First-principles data

AuGa [Pnma, no. 62]
functional: DFT (LDA)
density of states N(E) averaged over approximately E_F ± 0.2 eV: 0.266 states/eV per atom

ordered CuI0.25Cl0.75 [R3m, no. 160], Se replacing I, biaxially strained by -1% in the ordered crystal's own (111) plane, 1 out of 4
functional: DFT (r2SCAN)
calculated largest energy gap near the Fermi level: 1.045 eV
calculated energy of the lowest unoccupied state relative to the highest occupied state: 0.000 eV

HfVO4 [Pc, no. 7]
functional: MACE-MPA-0 (machine-learned potential)
average volume per atom: 11 Å³/atom

L12 MnNi3 [Pm-3m, no. 221]
functional: DFT (PBE)
spin polarization around the Fermi energy: 0.69 %
largest single-site spin moment (m_max): 3.241 μ_B
experiment: ordered moment = 3.2 μB (for Mn, ordered alloy)

fcc Fe [Fm-3m], (110) surface, 4.9 Å film
functional: DFT (PBE)
mean nearest-neighbour distance: 2.460 Å
z_max − z_min of the slab's atomic positions: 4.013 Å
shortest interatomic distance d_min: 2.460 Å

Co, (111) film, about 8 Å thick, with Ru for the outermost Co
functional: DFT (PBE)
electron work function: 5.2 eV

InPb, (010)-cut slab, ~10 Å thick ({110} of the parent cubic lattice), outermost In replaced by Sn
functional: DFT (PBEsol)
electron work function: 3.9 eV

Bi2Sb4Se6Te3 [C2/m, no. 12], two-dimensional crystal, 1-layer
functional: PBE+D3
electron affinity (EA): 4.6 eV

W2SSe2Te [Cm, no. 8]
functional: rev-vdW-DF2
effective mass of electrons: 0.49 m_0

CdSiNSb [P3m1], (11-20) surface, 7.8 Å film
functional: DFT (r2SCAN)
calculated band gap: 1.3 eV

Ta2O5 [Pmmn], (010) surface, 6.5 Å film
functional: DFT (PBE)
specific surface energy: 0.7 J/m^2

ordered Ta0.5Nb0.5C [P4/mmm, no. 123], (110) facet, thickness t = 8.9 Å
functional: DFT (LDA)
remark: doubtful
density of states N(E) averaged over approximately E_F ± 0.2 eV: 0.426 states/eV per atom

Mn2CdSi [P4/mmm, no. 123]
functional: RPBE
density of states N(E) averaged over approximately E_F ± 0.2 eV: 0.554 states/eV per atom
⟨v_F⟩: 3.765 10⁵ m/s
spin polarization around the Fermi energy: -39.64 %
largest single-site spin moment (m_max): 2.318 μ_B

Ge3HfSi2N8 [C2]
functional: PET-MAD-S 1.6+D3(BJ) (machine-learned potential)
K_0: 179 GPa

Al2Cu [Pmmm], (110) surface, 8.7 Å film
functional: AM05
electron work function: 4.1 eV

GeSb2Se4 [R3m, no. 160]
functional: optB88-vdW
average volume per atom: 28 Å³/atom

rhodochrosite (MnCO3) [R-3c], Cu substituting for Mn, 1 in 8
functional: DFT (PBE)
unit cell dimension a: 4.787 Å
unit-cell edge length c: 15.67 Å
mean distance between the dopant and its 6 nearest neighbours: 2.210 Å
relative variation of the volume per atom: -1.315 %

MnRhP4 [P2/m], (110) surface, 9.7 Å film
functional: DFT (PBEsol)
calculated band gap: 0.0 eV

InGaSeTe [P3m1, no. 156], two-dimensional crystal, 3 layers thick
functional: PBE+D3(BJ)
calculated band gap: 0.3 eV

Ge5Si [Imm2, no. 44], (010) facet, 18.0 Å thick hydrogen-passivated film
functional: DFT (PBE)
IP: 4.4 eV

Na2K2HCl3 [I4/mmm, no. 139]
functional: RPBE
formation energy from the elements: -1.4 eV/atom

Ti3NbN4 [R-3m, no. 166], W replacing Nb, 1 in every 4 substituted
functional: DFT (LDA)
density of states N(E) averaged over approximately E_F ± 0.4 eV: 0.409 states/eV per atom

TaP [P-6m2], (11-20) surface, 6.6 Å film
functional: WC
remark: doubtful: it includes the strain energy of another functional's geometry
specific surface energy: 2.8 J/m^2

graphite (C) [P63/mmc], sheet, 3 layers
functional: r²SCAN+rVV10
mean nearest-neighbour distance: 1.418 Å
thickness t measured between outermost atomic centres: 6.751 Å
mean interlayer spacing ⟨d⟩: 3.375 Å